DFT results

rock salt TiN (Fm3̄m) by GFN1-xTB (tight binding) => bulk modulus 237 GPa; vs expt.: bulk modulus = 277 GPa
BN (P-6m2) by rVV10 => bulk modulus 136 GPa; vs expt.: BN (cubic, F-43m): bulk modulus = 401 GPa (polycrystal, 298 K)